Simulation summary

r²SCAN predicts that WFe2B2 (P4/mbm, #127) has a magnetic moment per atom of 0.00 μ_B/atom.
r2SCAN+rVV10 predicts that the (211) surface of LiAgTe (F-43m) has a surface energy γ of 0.49 J/m².
r2SCAN, for the best-conducting or the mean polarisation predicts that Ba3Ag2 (R-3, #148) has a lowest plasmon excitation energy (polarization-averaged or polarized along the best-conducting direction) of 4.57 eV.
r2SCAN+rVV10 predicts that BiSb (Pmma, #51) has a V/N of 33.1 Å3/atom.